DFT results

compound & system & method & remark & isotope shift of the harmonic wavenumber (¹⁰B in place of ¹¹B at the defect's B) [cm-1] \\
\hline
GaN & B$_\text{Ga}$-Va$_\text{Ga}$, charge -3, C1 symmetry, local vibrational mode: the 2nd highest of 6 found about its light atoms, in a phonon gap & DFT-r2SCAN & its lab check passed, but had no case like this; the defect has a further local mode, which wasn't calculated; further local modes may be missing & 3.3 \\